Calculated properties

Q: What does MACE-MPA-0 (machine-learned potential) give for Ir$_2$VTiSc (#119) (remark: doubtful: it relaxed to a cell whose proportions differ from the given one's by over 8%)?
A: The volume is 18 Å³ per atom.

Q: What does DFT (PBEsol) give for Mo$_2$WTa$_2$ (#42)?
A: The volume is 16 Å³ per atom.